Calculated properties

ZrNi₅Sb (space group P4/mmm) was studied in DFT-r2SCAN, where its imaginary part of the interband dielectric function at 3 eV equals 13 and its imaginary part of the interband dielectric function at 5 eV equals 7.5.
La₂Ni₃RuSi₄ (space group P4̄m2) was studied in DFT-r2SCAN, where its imaginary part of the interband dielectric function at 3 eV equals 11 and its imaginary part of the interband dielectric function at 5 eV equals 9.6.
CoNiRh (space group Imm2) was studied in DFT-r2SCAN, where its imaginary part of the interband dielectric function at 0.5 eV equals 103, its imaginary part of the interband dielectric function at 0.75 eV equals 73, its imaginary part of the interband dielectric function at 1 eV equals 56, its imaginary part of the interband dielectric function at 1.25 eV equals 47, its imaginary part of the interband dielectric function at 1.5 eV equals 38 and its imaginary part of the interband dielectric function at 2 eV equals 27.
Within r2SCAN+rVV10, Eu₂SnS₄ (space group Pbam) is found to have an imaginary part of the interband dielectric function at 3 eV of 3.8 and an imaginary part of the interband dielectric function at 5 eV of 6.5.
Within DFT-r2SCAN, LaScNi2Ga2 (space group P-3m1) is found to have an imaginary part of the interband dielectric function at 3 eV of 11 and an imaginary part of the interband dielectric function at 5 eV of 7.3.
CaPd₄Zn₂Ga (space group R3̄m) was studied in DFT-r2SCAN, where its imaginary part of the interband dielectric function at 0.5 eV equals 71, its imaginary part of the interband dielectric function at 0.75 eV equals 42, its imaginary part of the interband dielectric function at 1 eV equals 18, its imaginary part of the interband dielectric function at 1.25 eV equals 10, its imaginary part of the interband dielectric function at 1.5 eV equals 10 and its imaginary part of the interband dielectric function at 2 eV equals 9.4.
Within DFT-r2SCAN, Hf₃SiN (space group Cmcm) is found to have an imaginary part of the interband dielectric function at 3 eV of 13 and an imaginary part of the interband dielectric function at 5 eV of 9.0.
Zr₆Ru₅Zn (space group Immm) was studied in DFT-r2SCAN, where its imaginary part of the interband dielectric function at 3 eV equals 20 and its imaginary part of the interband dielectric function at 5 eV equals 14.
CaLa₂Rh₄Ga₃ (space group P4̄m2) was studied in DFT-r2SCAN, where its imaginary part of the interband dielectric function at 0.5 eV equals 62, its imaginary part of the interband dielectric function at 0.75 eV equals 36, its imaginary part of the interband dielectric function at 1 eV equals 28, its imaginary part of the interband dielectric function at 1.25 eV equals 26, its imaginary part of the interband dielectric function at 1.5 eV equals 21 and its imaginary part of the interband dielectric function at 2 eV equals 21.
Mg3Pt2Ag (space group Cmmm) was studied in DFT-r2SCAN, where its imaginary part of the interband dielectric function at 3 eV equals 7.8 and its imaginary part of the interband dielectric function at 5 eV equals 3.8.
Within DFT-r2SCAN, VNi₂Ir₂ (space group C2/m) is found to have an imaginary part of the interband dielectric function at 3 eV of 23 and an imaginary part of the interband dielectric function at 5 eV of 6.8.
Within DFT-r2SCAN, Zn₄GaSn (space group F4̄3m) is found to have an imaginary part of the interband dielectric function at 0.5 eV of 144, an imaginary part of the interband dielectric function at 0.75 eV of 86, an imaginary part of the interband dielectric function at 1 eV of 53, an imaginary part of the interband dielectric function at 1.25 eV of 69, an imaginary part of the interband dielectric function at 1.5 eV of 36 and an imaginary part of the interband dielectric function at 2 eV of 16.
Within DFT-r2SCAN, Pt2CuAg (space group R3m) is found to have an imaginary part of the interband dielectric function at 3 eV of 10 and an imaginary part of the interband dielectric function at 5 eV of 5.3.
ScPtGa (space group Pnma) was studied in DFT-r2SCAN, where its imaginary part of the interband dielectric function at 3 eV equals 12 and its imaginary part of the interband dielectric function at 5 eV equals 9.1.
Within DFT-r2SCAN, V5Al3 (space group I4/mmm) is found to have an imaginary part of the interband dielectric function at 0.5 eV of 67, an imaginary part of the interband dielectric function at 0.75 eV of 49, an imaginary part of the interband dielectric function at 1 eV of 36, an imaginary part of the interband dielectric function at 1.25 eV of 32, an imaginary part of the interband dielectric function at 1.5 eV of 28 and an imaginary part of the interband dielectric function at 2 eV of 23.
Pd₂Pt₃Ga₈ (space group Cmmm) was studied in DFT-r2SCAN, where its imaginary part of the interband dielectric function at 0.5 eV equals 78, its imaginary part of the interband dielectric function at 0.75 eV equals 55, its imaginary part of the interband dielectric function at 1 eV equals 45, its imaginary part of the interband dielectric function at 1.25 eV equals 30, its imaginary part of the interband dielectric function at 1.5 eV equals 22 and its imaginary part of the interband dielectric function at 2 eV equals 15.
La₃Sb₂Se (space group P3̄m1) was studied in r2SCAN+rVV10, where its imaginary part of the interband dielectric function at 3 eV equals 9.3 and its imaginary part of the interband dielectric function at 5 eV equals 8.2.
Sr₃Pd₃Ga₈ (space group C2/m) was studied in DFT-r2SCAN, where its imaginary part of the interband dielectric function at 3 eV equals 11 and its imaginary part of the interband dielectric function at 5 eV equals 6.1.
HfPd₄Zn₂Ga (space group P4/mmm) was studied in DFT-r2SCAN, where its imaginary part of the interband dielectric function at 3 eV equals 14 and its imaginary part of the interband dielectric function at 5 eV equals 8.4.
Within DFT-r2SCAN, RhPd₄In₅ (space group P4/mmm) is found to have an imaginary part of the interband dielectric function at 0.5 eV of 59, an imaginary part of the interband dielectric function at 0.75 eV of 23, an imaginary part of the interband dielectric function at 1 eV of 12, an imaginary part of the interband dielectric function at 1.25 eV of 5.7, an imaginary part of the interband dielectric function at 1.5 eV of 4.6 and an imaginary part of the interband dielectric function at 2 eV of 5.9.
Hf2Zr2Pd (space group C2/m) was studied in DFT-r2SCAN, where its imaginary part of the interband dielectric function at 3 eV equals 14 and its imaginary part of the interband dielectric function at 5 eV equals 9.8.
Within DFT-r2SCAN, V₆AuAs (space group Pm3̄) is found to have an imaginary part of the interband dielectric function at 0.5 eV of 67, an imaginary part of the interband dielectric function at 0.75 eV of 58, an imaginary part of the interband dielectric function at 1 eV of 42, an imaginary part of the interband dielectric function at 1.25 eV of 42, an imaginary part of the interband dielectric function at 1.5 eV of 43 and an imaginary part of the interband dielectric function at 2 eV of 32.
Within DFT-r2SCAN, ScPd₃Cu₂ (space group Cmmm) is found to have an imaginary part of the interband dielectric function at 3 eV of 13 and an imaginary part of the interband dielectric function at 5 eV of 6.7.
Within DFT-r2SCAN, ScPtSi (space group Pnma) is found to have an imaginary part of the interband dielectric function at 0.5 eV of 43, an imaginary part of the interband dielectric function at 0.75 eV of 23, an imaginary part of the interband dielectric function at 1 eV of 25, an imaginary part of the interband dielectric function at 1.25 eV of 23, an imaginary part of the interband dielectric function at 1.5 eV of 19 and an imaginary part of the interband dielectric function at 2 eV of 13.